| Crystal | Space group | Method | Result |
|---|---|---|---|
| CaY2Cu6 | P6/mmm | r²SCAN | unscreened free-carrier plasma energy ħω_p 4.53 eV; lowest bare plasma energy over all polarisations 4.14 eV; position of the lowest plasmon resonance 12.08 eV; −Re(ε)/Im(ε) at a wavelength of 633 nm 1.2; fraction of incident sunlight absorbed by an opaque specimen 31 %; T_vis of a 10 nm film 43 % |
| TiHf3As2P2 | P3m1, trigonal | r²SCAN | unscreened free-carrier plasma energy ħω_p 2.82 eV; lowest bare plasma energy over all polarisations 2.07 eV; position of the lowest plasmon resonance 19.60 eV; fraction of incident sunlight absorbed by an opaque specimen 46 %; T_vis of a 10 nm film 26 %; hyperbolic bandwidth 0.00 eV |
| PtRh8 | I4/mmm, tetragonal | r²SCAN | unscreened free-carrier plasma energy ħω_p 8.69 eV; lowest bare plasma energy over all polarisations 8.62 eV; position of the lowest plasmon resonance 8.87 eV; −Re(ε)/Im(ε) at a wavelength of 633 nm 1.2; fraction of incident sunlight absorbed by an opaque specimen 16 %; T_vis of a 10 nm film 11 % |
| GaIn6Mg | P4/mmm, tetragonal | r²SCAN | unscreened free-carrier plasma energy ħω_p 8.08 eV; lowest bare plasma energy over all polarisations 8.00 eV; position of the lowest plasmon resonance 11.43 eV; −Re(ε)/Im(ε) at a wavelength of 633 nm 2.7; fraction of incident sunlight absorbed by an opaque specimen 10 %; T_vis of a 10 nm film 13 % |
| Al4Y3La | P4/mmm, tetragonal | r²SCAN | unscreened free-carrier plasma energy ħω_p 3.50 eV; position of the lowest plasmon resonance 13.14 eV; −Re(ε)/Im(ε) at a wavelength of 633 nm 0.09; fraction of incident sunlight absorbed by an opaque specimen 40 %; T_vis of a 10 nm film 16 %; hyperbolic bandwidth 0.00 eV |
| Zn2IrSc | Pmmn, orthorhombic | r²SCAN | unscreened free-carrier plasma energy ħω_p 4.25 eV; lowest bare plasma energy over all polarisations 3.99 eV; position of the lowest plasmon resonance 14.73 eV; fraction of incident sunlight absorbed by an opaque specimen 46 %; T_vis of a 10 nm film 18 %; hyperbolic bandwidth 0.00 eV |
| Hf6Ru5Rh | Immm | r²SCAN | unscreened free-carrier plasma energy ħω_p 3.95 eV; lowest bare plasma energy over all polarisations 3.78 eV; position of the lowest plasmon resonance 12.73 eV; fraction of incident sunlight absorbed by an opaque specimen 47 %; T_vis of a 10 nm film 27 %; hyperbolic bandwidth 0.00 eV |
| Mg2Yb | P6_3/mmc, hexagonal | r²SCAN | unscreened free-carrier plasma energy ħω_p 3.68 eV; position of the lowest plasmon resonance 10.88 eV; −Re(ε)/Im(ε) at a wavelength of 633 nm 2.5; fraction of incident sunlight absorbed by an opaque specimen 21 %; T_vis of a 10 nm film 44 %; hyperbolic bandwidth 0.00 eV |